At the r2SCAN meta-GGA level, ScW [P4/nmm] shows a lattice constant a of 3.233 Å, a lattice constant c of 7.568 Å, a density of 9.605 g/cm³, a mean distance to the nearest neighbour of 2.784 Å and a shortest distance between two atoms of 2.674 Å.
According to r2SCAN meta-GGA, CdIn2GeN4 [I-42m] has a lattice constant a of 4.978 Å and a lattice constant c of 9.284 Å.
According to r2SCAN meta-GGA, CaCuO2 [Cmmm] has a lattice constant a of 6.711 Å, a lattice constant b of 9.234 Å and a lattice constant c of 3.101 Å.
According to r2SCAN meta-GGA, YHfIr2 [P4/mmm] has a lattice constant a of 3.211 Å, a lattice constant c of 7.235 Å, a density of 14.51 g/cm³, a mean distance to the nearest neighbour of 2.842 Å and a shortest distance between two atoms of 2.777 Å.
According to r2SCAN meta-GGA, rhodium substituting for cobalt in CaCo2SiP [I4mm] (1 of 10 replaced) has a lattice constant a of 3.829 Å, a lattice constant c of 9.795 Å, a mean distance from the doped site to its 4 nearest neighbours of 2.323 Å and a change in volume per atom of 1.451 %.
According to DFT (PBEsol), vanadium substituting for tungsten in D019 WIr3 [P63/mmc] (1 of 6 replaced) has a lattice constant a of 5.475 Å, a lattice constant c of 4.372 Å, a mean distance from the doped site to its 12 nearest neighbours of 2.709 Å and a change in volume per atom of -0.738 %.
According to r2SCAN meta-GGA, germanium substituting for silicon in CrB-type YSi (1 of 16 replaced) has a lattice constant a of 4.289 Å, a lattice constant b of 10.57 Å, a lattice constant c of 3.846 Å, a mean distance from the doped site to its 2 nearest neighbours of 2.571 Å and a change in volume per atom of 0.285 %.
According to r2SCAN meta-GGA, Co3Al2Si [P4/mmm] has a lattice constant a of 2.792 Å, a lattice constant c of 8.480 Å, a density of 6.503 g/cm³, a mean distance to the nearest neighbour of 2.400 Å and a shortest distance between two atoms of 2.364 Å.
At the r2SCAN meta-GGA level, cadmium substituting for boron in NaBTiO4 [I-4] (1 of 5 replaced) shows a lattice constant a of 4.917 Å, a lattice constant c of 7.814 Å, a mean distance from the doped site to its 4 nearest neighbours of 2.129 Å and a change in volume per atom of 7.132 %.
According to r2SCAN meta-GGA, zirconium substituting for hafnium in Mg3Hf2 [R-3m] (1 of 14 replaced) has a lattice constant a of 3.198 Å, a lattice constant c of 38.46 Å, a mean distance from the doped site to its 12 nearest neighbours of 3.169 Å and a change in volume per atom of 0.234 %.
According to r2SCAN meta-GGA, NiAu2Zn [P4/mmm] has a lattice constant a of 3.959 Å and a lattice constant c of 3.740 Å.
At the r2SCAN meta-GGA level, Hf3Ir2CuAl3 [P-62m] shows a lattice constant a of 7.162 Å, a lattice constant c of 3.376 Å, a density of 11.79 g/cm³, a mean distance to the nearest neighbour of 2.630 Å and a shortest distance between two atoms of 2.495 Å.
At the r2SCAN meta-GGA level, TiVC [I-42d] shows a lattice constant a of 6.906 Å, a lattice constant c of 6.056 Å, a density of 5.097 g/cm³, a mean distance to the nearest neighbour of 2.039 Å and a shortest distance between two atoms of 2.014 Å.
At the r2SCAN meta-GGA level, hafnium substituting for zirconium in ZrNi3Ge2 [P63/mmc] (1 of 6 replaced) shows a lattice constant a of 3.958 Å, a lattice constant c of 12.14 Å, a mean distance from the doped site to its 14 nearest neighbours of 2.925 Å and a change in volume per atom of -0.265 %.
According to r2SCAN meta-GGA, cadmium substituting for silver in Pd5AgP [P4/mmm] (1 of 4 replaced) has a lattice constant a of 3.932 Å, a lattice constant c of 6.942 Å, a mean distance from the doped site to its 12 nearest neighbours of 2.840 Å and a change in volume per atom of 0.334 %.
According to r2SCAN meta-GGA, platinum substituting for silver in CaAgBi [Cmc21] (1 of 8 replaced) has a lattice constant a of 4.827 Å, a lattice constant b of 8.364 Å, a lattice constant c of 7.798 Å, a mean distance from the doped site to its 7 nearest neighbours of 2.936 Å and a change in volume per atom of -1.431 %.